Simulation summary

Task: estimate the LAK on r²SCAN geometries result for an O atom (bonded to 1 In and 2 Ga; 2.57 Å from the defect) at interstitial H (charge -1; as H on metal; nearest metals Zn at 1.7 Å, Ga at 1.9 Å, In at 3.0 Å, In at 3.3 Å and Zn at 3.4 Å) in a-InGaZnO<sub>4</sub> (remark: such values missed their lab check; a learned potential made the glass; usually not the lowest form at this charge).
Answer: ¹⁷O C_Q 5.31 MHz

Q: What does r²SCAN+rVV10 give for monoclinic (P21/c) Hf0.75Zr0.25O2 with Ga on 6.25% of the cation sites and compensating vacancies on 1.56% of the O sites (stress-free, one quasi-random Hf23Zr7Ga2O63 cell)?
A: The effective coordination number of O is 3.4 and the mean interatomic distance from O to its bonded neighbors is 2.117 Å.

Task: estimate the GGA-PBEsol result for polar orthorhombic (Pca21) ZrO<sub>2</sub> with Ba on 3.12% of the cation sites and compensating vacancies on 1.56% of the O sites (stress-free, Zr<sub>31</sub>BaO<sub>63</sub> SQS supercell, one configuration) (remark: not checked against measurements).
Answer: average high-frequency dielectric constant ε<sub>∞</sub> 5.48

Q: What does r²SCAN on r²SCAN+rVV10 geometries give for a C atom (bonded to 3 H and N; one of 2 alike) of intact adsorbed SiMe3(NMe2) on Ru(0001) (clean surface) (surface concentration Γ = 0.99 nm⁻²)?
A: The Bader charge on C in the ground state is 0.27 e, the C Bader charge (core-hole state, incl. hole charge) is -0.80 e and the core-hole-induced increase in the adsorbate's Bader electron count (overestimates CT) is 0.46.

Q: What does RPBE give for a Ge dangling bond back-bonded to three Ge atoms near the GeO<sub>2</sub>/Ge(001) interface (1.5 Å into the Ge from interface 2, total charge 0, reaction: Ge• + H2 → Ge-H + H) (remark: one path at one site in one model; the released atom ends up bonded, not free; the reactants have a lower arrangement; not checked against measurements)?
A: The forward reaction barrier is 0.71 eV.

Q: What does ωB97X-D3(BJ) give for gas-phase ligand exchange between TaBr<sub>5</sub> and AlH(CH<sub>3</sub>)<sub>2</sub> to form TaHBr<sub>4</sub> and Al(CH<sub>3</sub>)<sub>2</sub>Br?
A: The reaction entropy ΔS<sub>r</sub> (298 K, 1 bar) is 14.1 J/(mol K) and the ZPE correction to ΔH<sub>rxn</sub> is 5.5 kJ/mol.

Task: estimate the r2SCAN meta-GGA result for Al,F-codoped polar orthorhombic HfO<sub>2</sub> (Pca2₁) with Al on 6.25% of cation sites and F on 3.12% of anion sites (σ = 0, Hf<sub>30</sub>Al<sub>2</sub>O<sub>62</sub>F<sub>2</sub> SQS (one configuration), homogeneous P reversal through P4_2/nmc) (remark: not checked against measurements; the tetragonal structure is distorted).
Answer: barrier height for polarization switching 68.2 meV per formula unit, energy of the switched state relative to the initial state, with the dopant sites unchanged 25.4 meV per formula unit and spontaneous polarisation along c, taken as half the switched charge 44.6 μC/cm2

Task: estimate the r2SCAN meta-GGA result for Si-site B impurity at the 90-degree Shockley partial dislocation in Si (silicon) [Fd-3m] (Burgers vector 1/6⟨112⟩, line along ⟨110⟩, glide plane (111), core structure: glide set, with the double-period reconstruction, one defect per 15.4 Å of line) (remark: this method missed its lab check).
Answer: E<sub>b</sub> to the dislocation (q = -1, E<sub>b</sub> > 0 attractive) 0.40 eV